Simulation summary

- SiGe (F-43m) with Tl on 3.12% of the Si sites (7.3×10²⁰ cm⁻³), ordered alloy, periodic array of neutral dopants, at the undoped r2SCAN lattice, no spin-orbit coupling: LAK on r2SCAN geometries (remark: not checked against measurements) root-mean-square matrix element for hole scattering by dopants, multiplied by the cell volume, at wavevector transfer 0.57 Å⁻¹ and 0.34 eV from the band edge 160 eV Å³
- Si3Ge (P-4m2) with B on 12.5% of the Ge sites (1.5×10²¹ cm⁻³), ordered alloy, periodic array of neutral dopants, at the undoped r2SCAN lattice, no spin-orbit coupling: r²SCAN (remark: not checked against measurements) root-mean-square matrix element for hole scattering by dopants, multiplied by the cell volume, at wavevector transfer 0.81 Å⁻¹ and 0.34 eV from the band edge 27 eV Å³
- Al-doped Si3Ge (P-4m2, 6.25% of Ge sites substituted, 7.5×10²⁰ cm⁻³), ordered alloy, periodic array of neutral dopants, at the undoped r2SCAN lattice, no spin-orbit coupling: HSE06 on r2SCAN geometries (remark: not checked against measurements) root-mean-square matrix element for hole scattering by dopants, multiplied by the cell volume, at wavevector transfer 0.57 Å⁻¹ and 0.32 eV from the band edge 81 eV Å³
- SiGe (space group F-43m) doped with 2.2×10²⁰ cm⁻³ B occupying 0.926% of the Si sublattice, ordered alloy, periodic array of neutral dopants, at the undoped r2SCAN lattice, no spin-orbit coupling: LAK on r2SCAN geometries (remark: not checked against measurements) root-mean-square matrix element for hole scattering by dopants, multiplied by the cell volume, at wavevector transfer 0.38 Å⁻¹ and 0.14 eV from the band edge 47 eV Å³
- Ge:In (Fd-3m, [In] = 3.4×10²⁰ cm⁻³, 0.781% of Ge sites), periodic array of neutral dopants, at the undoped r2SCAN lattice, no spin-orbit coupling, conduction band edge taken at L: r²SCAN (remark: not checked against measurements) root-mean-square matrix element for hole scattering by dopants, multiplied by the cell volume, at wavevector transfer 0.48 Å⁻¹ and 0.28 eV from the band edge 81 eV Å³
- InAs (space group F-43m) doped with 2.8×10²⁰ cm⁻³ Be occupying 1.56% of the In sublattice, periodic array of neutral dopants, at the undoped r2SCAN+rVV10 lattice, no spin-orbit coupling: TASK on r2SCAN geometries (remark: not checked against measurements) root-mean-square matrix element for hole scattering by dopants, multiplied by the cell volume, at wavevector transfer 0.45 Å⁻¹ and 0.17 eV from the band edge 18 eV Å³
- Si (Fd-3m) with Ga on 0.781% of the Si sites (3.9×10²⁰ cm⁻³), periodic array of neutral dopants, at the undoped r2SCAN lattice, no spin-orbit coupling: LAK on r2SCAN geometries (remark: not checked against measurements) root-mean-square matrix element for hole scattering by dopants, multiplied by the cell volume, at wavevector transfer 0.50 Å⁻¹ and 0.23 eV from the band edge 53 eV Å³
- 4H-SiC (P63mc) doped with indium to 1.3×10²¹ cm⁻³ (2.78% of the carbon sites), periodic array of neutral dopants, site beside 4 Si (hexagonal), at the undoped r2SCAN lattice, site symmetry 3m, no spin-orbit coupling: HSE06 on r2SCAN geometries (remark: not checked against measurements; another form is close in energy, and other methods may prefer it) root-mean-square matrix element for hole scattering by dopants, multiplied by the cell volume, at wavevector transfer 0.79 Å⁻¹ and 0.27 eV from the band edge 84 eV Å³